r2SCAN+rVV10 predicts that atomic Br adsorbed on bare Ru(0001) (coverage 0.99 per nm²) (remark: this method missed its lab check) has an adsorption energy (negative if bound) of -3.97 eV and an E(adsorbate/surface) − E(surface) − ½E(Br2) of -2.80 eV.